Cr3Si-type Nb3Pt by SevenNet-0 (machine-learned potential) => ΔE_f -0.40 eV atom⁻¹
Cu2LiP2Y (No. 164) by optB88-vdW (remark: doubtful: it includes the strain energy of another functional's geometry) => ΔE_f -0.83 eV atom⁻¹
N5Nb4 (No. 87) by TM (remark: doubtful: it includes the strain energy of another functional's geometry) => ΔE_f -1.16 eV atom⁻¹
In3SSe5Y3 (No. 8) by GGA-PBEsol => ΔE_f -1.30 eV atom⁻¹